Calculated properties

| crystal | case | theory | mean bond length from Nb to oxo [Å] | mean bond length from Nb to hydroxide [Å] | mean bond length from Nb to water [Å] | mean number of hydrogen bonds donated to the outer waters | mean number of hydrogen bonds accepted from the outer waters |
|---|---|---|---|---|---|---|---|
| [NbO(OH)4(H2O)]⁻ dissolved in water | singlet state, octahedral geometry | B3LYP-D4/C-PCM with 12 explicit outer waters | 1.773 | 2.014 | 2.442 | 5.5 | 8 |